Computed values

reaction Ru(EtCp)2* → Ru(cyclo[C(CHCH3)CHCHCHCH])(EtCp)* + H* on Ru(0001) precovered with 3.8 NH per nm², 1.59 nm² cell | harmonic transition-state theory on RPBE//rev-vdW-DF2 (remark: any barrier to entering the layer is left out; may be too fast, as any rise to the separated fragments isn't counted) | log10(reaction probability per collision from the gas) at 300 °C, site blocking by the layer ignored: -21.8
Si(100)-(2×1):H, one H per surface dimer atom, reaction Si-H* + Hf(NEtMe)4 → Si-NEtMe* + HfH(NEtMe)3 (ligand's swap with surface hydrogen), 1.18 nm² cell | transition-state theory on HSE06-D3(BJ)//r2SCAN+rVV10 (remark: not checked against measurements; crowded by its periodic images; the products lie above the transition state) | lg(k/s⁻¹), adsorbed state → TS, at 100 °C: 0.1 | lg(k/s⁻¹), adsorbed state → TS, at 200 °C: 2.8 | lg(k/s⁻¹), adsorbed state → TS, at 300 °C: 4.5 | lg(k/s⁻¹), adsorbed state → TS, at 400 °C: 5.7